HSE06-D3(BJ)//r²SCAN+rVV10 run on amorphous HfO2 with 6.7 F per nm², reaction Hf* + 4 F* → Hf vacancy + HfF4(g) at a top Hf atom (originally bonded to 5 F and 1 O), 1.19 nm² cell (remark: not checked against measurements; one patch of a glass that a learned potential made; the surface is metastable, as it has a lower form) finished: desorption energy of the etch product = 3.98 eV
HSE06 ΔSCF on r²SCAN+rVV10 geometries run on (101) surface of α-cristobalite SiO2 with a single-silanol density of 4.9 nm⁻², Al atom (bonded to 3 C, and to O of the surface) of intact adsorbed AlMe3, adsorption density 0.61 nm⁻² (remark: not checked against measurements) finished: core-level Al 2p3/2 binding-energy shift (relative to Al bonded to 3 C in gaseous AlMe3) = -1.35 eV
r²SCAN + one-dimensional multiphonon theory with HSE06 coupling run on alpha-aluminum oxide (space group R-3c, #167), Al-site Ir, spin-polarized, total moment 0 μB at charge state 0 and 1 μB at charge state -1 (remark: the carrier changes its orbital on the way; from an extrapolated curve; such values missed their lab check badly, and real capture can be far faster) finished: direct multiphonon capture cross-section at 300 K (electron capture at charge 0) = 5.3e-15 cm²
DD-RSH-CAM run on tausonite (STO), Ti-site Cu (remark: this charge state isn't settled) finished: distance from the Cu atom to its nearest neighbour, O (charge +1) = 1.91 Å, displacement of the Cu atom from the lattice site (charge +1) = 0.01 Å, distance from the Cu atom to its nearest neighbour, O (charge 0) = 1.92 Å, displacement of the Cu atom from the lattice site (charge 0) = 0.08 Å, distance from the Cu atom to its nearest neighbour, O (charge -1) = 1.97 Å, displacement of the Cu atom from the lattice site (charge -1) = 0.00 Å
r²SCAN ΔSCF on r²SCAN+rVV10 geometries run on bare RuAl (110) substrate, surface Al atom (bonded to 6 Ru and 2 Al, and to F of the adsorbate; level with the adsorbate-free surface's top heavy atom; one of 2 alike) beside reacted CF3 (split into CF (on Ru) and 2 × F (on Al and Ru)), adsorption density 1.00 nm⁻² (remark: its lab check passed, but had no case like this; its calibration, in a metal, may not carry over; other products may be lower) finished: core-level Al 2p3/2 binding energy (from the Fermi level, calibrated to one measured line) = 72.48 eV
r²SCAN+rVV10 run on SiH2(NHtBu)2 adsorbed on amorphous Si3N4 with 4.3 NH2 and 4.3 NH per nm², molecular adsorbate, areal density 0.43 nm⁻² (remark: one small patch, and a learned potential made the glass; the surface is metastable, as it has a lower form) finished: shortest hydrogen bond (N-H···N, from the adsorbate's H to the acceptor) = 2.28 Å, largest change in Si-N bond length on adsorption = 0.011 Å
r²SCAN+rVV10 run on pristine Cu(111), reaction Hf(NMe2)4 → C8H23HfN4* + H* (by C-H scission; Hf(NMe2)4 = tetrakis(dimethylamido)hafnium) at a full inhibitor layer of benzotriazole (bound by benzotriazole → C6H4N3* + ½ H2; 4.7 per nm²), less one molecule per cell,, cell footprint 1.48 nm² (remark: not checked against measurements; the inhibitors move aside, over an unknown barrier) finished: transition-state energy (relative to the separated reactants) = 0.84 eV, activation barrier (from the adsorbed state) = 1.50 eV, reaction energy (from the separated reactants to the adsorbed products) = -0.37 eV
optB88-vdW//rev-vdW-DF2 run on dissociation of adsorbed CH2CCHCH into adsorbed CH2CCHC and H on Rh(111) (remark: not checked against measurements) finished: reaction energy (each species adsorbed separately) = 0.04 eV